Computed values

baddeleyite-type HfO$_{2}$, Fe at an interstitial site, charge +2, spin 2, about Ci symmetry, nucleus: Hf with 7 O at 2.03 to 2.24 Å, 3.79 Å from the atom with the most spin, mean of 2 alike by DD-PBE0 on HSE06 geometries (remark: hardly checked against measurements for such a metal; the isotropic part lacks core polarization) → isotropic hyperfine coupling constant of ¹⁷⁷Hf 1.66 MHz, ¹⁷⁷Hf dipolar HFC A$_{dip}$ (A∥ = A$_{iso}$ + 2A_dip) 0.22 MHz
ordered Hf$_{0.5}$Zr$_{0.5}$O$_{2}$ [Pc], C atom occupying an O lattice site, polar orthorhombic phase, Hf and Zr in alternate (001) planes, charge -1, spin 1/2, on the O site with 2 Hf and 2 Zr at a mean 2.19 Å, about C1 symmetry, nucleus: Hf with 7 O at 2.04 to 2.25 Å, 4.23 Å from the atom with the most spin by DD-PBE0 on HSE06 geometries (remark: this charge is never the stable one; the isotropic part lacks core polarization) → isotropic hyperfine coupling constant of ¹⁷⁷Hf 10.2 MHz, ¹⁷⁷Hf dipolar HFC A$_{dip}$ (A∥ = A$_{iso}$ + 2A_dip) 0.63 MHz
HfSiO4 [I41/amd], P on Si's site, charge 0, spin 1/2, about C2 symmetry, nucleus: Hf with 8 O at 2.11 to 2.30 Å, 3.01 Å from the atom with the most spin, mean of 2 alike by PBEsol on HSE06 geometries (remark: this charge is never the stable one; the isotropic part lacks core polarization) → isotropic hyperfine coupling constant of ¹⁷⁷Hf -2.38 MHz, ¹⁷⁷Hf dipolar HFC A$_{dip}$ (A∥ = A$_{iso}$ + 2A_dip) 0.58 MHz